N₂OZr₈ (C2/m, #12), (010) face, 7.6 Å film; r²SCAN; density of states within about 0.2 eV of the Fermi energy 0.715 states/eV per atom
Ta₂Ti₂Zn (Fmmm, #69); r²SCAN; density of states within about 0.2 eV of the Fermi energy 1.196 states/eV per atom
CGa₂V₆ (I4/mmm, #139), (101) face, 13.2 Å film; HSE06; density of states within about 0.2 eV of the Fermi energy 0.394 states/eV per atom
B₂Fe₄Nb, (100)-oriented film, about 8 Å thick (on the ordered crystal's own axes); r²SCAN; density of states within about 0.2 eV of the Fermi energy 0.572 states/eV per atom; spin polarisation in the vicinity of the Fermi level -9.96 %; largest atomic spin magnetic moment 2.999 μ_B
W7Ag (Cmmm), (100) surface, 7.9 Å film; HSE06; density of states within about 0.2 eV of the Fermi energy 0.552 states/eV per atom
EuFeO₃ (Pnma, #62), (100) face, 10.7 Å film; HSE06 (remark: not the ground state; doubtful: the run may have ended in a false, metastable or unconverged electronic or spin state); density of states within about 0.2 eV of the Fermi energy 0.393 states/eV per atom; spin polarisation in the vicinity of the Fermi level 100 %
AuGeLa (P-6m2, #187), (11-20) face, 4.4 Å film; r²SCAN; density of states within about 0.2 eV of the Fermi energy 0.842 states/eV per atom
AuBaMg₂Pt (I4mm, #107); r2SCAN+D3(BJ); density of states within about 0.2 eV of the Fermi energy 0.396 states/eV per atom
PdPtSc₂, (110)-oriented film, about 9 Å thick, with Ru for the outermost Pd; HISS+SOC (remark: doubtful); density of states within about 0.2 eV of the Fermi energy 0.393 states/eV per atom
Mn₃Te₈V (R-3m, #166), 2D sheet, 1 layer; vdW-DF-C09; density of states within about 0.2 eV of the Fermi energy 0.555 states/eV per atom; spin polarisation in the vicinity of the Fermi level 49.33 %; largest atomic spin magnetic moment 3.110 μ_B
Al₃FeSi₂Zr₃ (P-62m, #189); r²SCAN; density of states within about 0.2 eV of the Fermi energy 0.597 states/eV per atom
AlTa₂ (I4₁/amd, #141), (001) face, 12.9 Å film; PBEsol; density of states within about 0.2 eV of the Fermi energy 0.630 states/eV per atom